Calculated properties

PBEsol predicts that a (10-10)-oriented Ba2 Pt3 Zn6 surface (P-62m) (film thickness 20.3 Å) has an average DOS within approximately ±0.2 eV of the Fermi level of 0.423 states/eV per atom.

HISS gives a (11-20)-oriented C2 Nb4 S1 Sn1 surface (P-6m2) (film thickness 8.1 Å) an average DOS within approximately ±0.2 eV of the Fermi level of 0.430 states/eV per atom.

r2SCAN predicts that a (100)-oriented Cu1 Pt4 Sn1 surface (C2/m) (film thickness 6.6 Å) has an average DOS within approximately ±0.2 eV of the Fermi level of 0.684 states/eV per atom.

HSE06 predicts that the (010) surface of NbCuSn (Pnma) (7.8 Å film) has an average DOS within approximately ±0.2 eV of the Fermi level of 0.372 states/eV per atom.

PBEsol predicts that a (100)-oriented Pd1 V5 surface (C2/m) (film thickness 4.4 Å) has an average DOS within approximately ±0.2 eV of the Fermi level of 1.399 states/eV per atom, a near-E_F spin polarization of -15.06 % and a largest atomic spin magnetic moment of 0.875 μB.

HISS gives a (010)-oriented Co1 Ni2 Te2 surface (Ibam) (film thickness 10.4 Å) an average DOS within approximately ±0.2 eV of the Fermi level of 0.281 states/eV per atom.

PBEsol predicts that a (100)-oriented Bi4 In5 Sn2 surface (P2/m) (film thickness 8.3 Å) has an average DOS within approximately ±0.2 eV of the Fermi level of 0.492 states/eV per atom.

N12 predicts that a (10-11) slab of Co5 Te6 (approximately 11 Å thick) has an average DOS within approximately ±0.2 eV of the Fermi level of 0.857 states/eV per atom.

HSE06 predicts that a (001)-oriented Mo2 Nb3 W1 surface (Imma) (film thickness 20.3 Å) has an average DOS within approximately ±0.2 eV of the Fermi level of 0.633 states/eV per atom.

optB88-vdW predicts that a (11-20)-oriented C3 N1 Nb2 Ti2 surface (R-3m) (film thickness 7.7 Å) has an average DOS within approximately ±0.2 eV of the Fermi level of 0.393 states/eV per atom.

PBEsol predicts that a (11-20)-oriented Au1 Ba6 Ni1 surface (P-31c) (film thickness 7.7 Å) has an average DOS within approximately ±0.2 eV of the Fermi level of 1.006 states/eV per atom.

PBEsol gives Al4 Cu2 Ti3 (C2/m) an average DOS within approximately ±0.2 eV of the Fermi level of 0.624 states/eV per atom.

LDA gives ordered AlP₀.₅As₀.₅ (P-6m2) an average DOS within approximately ±0.2 eV of the Fermi level of 0.225 states/eV per atom and a Fermi-surface average of v_F of 5.538 10⁵ m/s.

HSE06 gives Al1 Mg2 Rh2 (P4/mbm) an average DOS within approximately ±0.2 eV of the Fermi level of 0.196 states/eV per atom.

PBEsol gives Al5 Ni1 Rh2 Ru2 (P4mm) an average DOS within approximately ±0.2 eV of the Fermi level of 0.338 states/eV per atom, a G_VRH of 115.6 GPa, an E_Hill of 292.2 GPa, an elastic modulus C11 of 336.9 GPa, an elastic modulus C12 of 143.1 GPa and an elastic modulus C13 of 132.9 GPa.

HSE06+D3(BJ) gives a free-standing 2D crystal of 1T-niobium ditelluride (P-3m1) (4-layer stack) an average DOS within approximately ±0.2 eV of the Fermi level of 0.532 states/eV per atom.

HSE06 gives a (110)-oriented Ru5 Sc4 W1 surface (P4/mmm) (film thickness 6.6 Å) (remark: doubtful) an average DOS within approximately ±0.2 eV of the Fermi level of 0.635 states/eV per atom.

PBEsol gives a (100)-oriented O3 Sb1 Sm3 surface (C2/m) (film thickness 11.9 Å) an average DOS within approximately ±0.2 eV of the Fermi level of 3.578 states/eV per atom, a near-E_F spin polarization of 97.49 % and a largest atomic spin magnetic moment of 5.199 μB.

HSE12 predicts that MgGa (P-6m2) has an average DOS within approximately ±0.2 eV of the Fermi level of 0.312 states/eV per atom and a Fermi-surface average of v_F of 13.81 10⁵ m/s.

HSE06 gives AlB2-type vanadium diboride (P6/mmm) an average DOS within approximately ±0.2 eV of the Fermi level of 0.306 states/eV per atom and a Fermi-surface average of v_F of 6.129 10⁵ m/s.

BEEF-vdW predicts that the (010) surface of Ta5W (Cmmm) (6.9 Å film) has an average DOS within approximately ±0.2 eV of the Fermi level of 1.249 states/eV per atom.

HSEsol gives a (10-11)-oriented Bi1 O12 Sc6 surface (R-3) (film thickness 11.9 Å) an average DOS within approximately ±0.2 eV of the Fermi level of 0.247 states/eV per atom.

r2SCAN gives a (10-11)-oriented Cu2 Pd1 Sn4 surface (R-3m) (film thickness 7.3 Å) an average DOS within approximately ±0.2 eV of the Fermi level of 0.390 states/eV per atom.

HSE06 gives Co1 In1 Ni1 Sb1 (P2₁) an average DOS within approximately ±0.2 eV of the Fermi level of 0.351 states/eV per atom.